crystal & symmetry & case & functional & remark & result \\
\hline
BeI2 & Pna21 & - & r2SCAN & - & bulk modulus B_0 13 GPa \\
rhombohedral Na₆Ni₃Si₃₄ & #166 & NSP calculation & HSE06 & - & V/N 18.5 Å³ per atom \\
monoclinic Y₃SbTe₆ & #12 & - & r²SCAN+rVV10 & - & ε_s 25.7 \\
orthorhombic HfZrOsPdSb₂(011) surface & #25 & - & r2SCAN & may be polar & specific surface energy 1.69 J m-2 \\
trigonal In₂GaAlSe₄ & #156 & - & r2SCAN & - & formation energy from the elements -0.70 eV atom⁻¹ \\
Li3Zr3TiNi4In3Pb & Cm & temperature: 300, bands: hse06, carriers: electrons, doping: 19 & strained cells' stresses (r²SCAN) & - & longitudinal modulus C_L as entered in AMSET 208 GPa \\
cubic ScPo (scandium polonide) & #225 & - & r2SCAN & - & theoretical density 7.52 g/cm3; E_compound − E_competing phases 116 meV per atom; E_coh 3.97 eV atom⁻¹; N(E_F) 0.88 per eV per atom \\
orthorhombic Sc₃TiTa & #62 & - & r2SCAN & - & theoretical density 5.59 g/cm3; E_compound − E_competing phases 113 meV per atom; E_coh 4.83 eV atom⁻¹; N(E_F) 0.62 per eV per atom \\
tetragonal ZrCu(110) surface & #129 & - & r2SCAN & - & workfunction 4.07 eV \\
Zr3Co3CuSnBi2 & Imm2 & (010) surface, no spin & r²SCAN+rVV10 & - & specific surface energy 1.83 J m-2 \\
tetragonal RhVO₄ (rhodium orthovanadate) & #78 & - & r²SCAN+U & - & calculated direct band gap 0.64 eV \\
CdSb2O4 & P21/m & - & r²SCAN+rVV10 & - & formation energy from the elements -1.42 eV atom⁻¹ \\